Computed values

When Au substituting for Pd in FePd (space group R-3m) (1 in 16) is calculated with DFT-PBE, the lattice constant a is 2.719 Å, the cell parameter along the c axis is 13.09 Å, the ⟨d_NN⟩ (dopant site, 12-fold coordination) is 2.723 Å and the change in cell volume per atom is 0.543 %.

When Ga2AlBN2P2 (space group Pm) is calculated with DFT-PBEsol, the E_form is -0.41 eV per atom.

When a sheet of rhombohedral NiMnSe₂ (space group #160) (1-layer slab) is calculated with rev-vdW-DF2, the DOS near E_F (about ±0.2 eV) is 0.519 states/eV per atom, the degree of spin polarisation around E_F is 47.18 % and the largest atomic spin magnetic moment is 3.171 Bohr magnetons.

When a (110) film of Li (lithium metal) (thickness ≈ 11 Å, Cd substituted for the outermost Li) is calculated with DFT-PBE, the work function is 3.84 eV.

When the (100) facet of tetragonal YTaO₄ (yttrium tantalate) (space group #119) (6.0 Å thick film) is calculated with DFT-PBE, the surface energy is 0.83 J/m2.

We ran DFT-r2SCAN on trigonal ordered MgSn₀.₇₅Si₀.₂₅N₂ (space group #156) and found that its E_form is -0.53 eV per atom.

When a phosphorus substitutional on arsenic in a sheet of WAsBr (+2% in-plane biaxial strain, 1 in 12 substituted) is calculated with DFT-PBEsol (remark: doubtful), the IP is 5.87 eV.

We ran DFT-PBEsol on TaW2Mo (space group Cmm2) and found that its atomic volume is 16.0 Å^3/atom.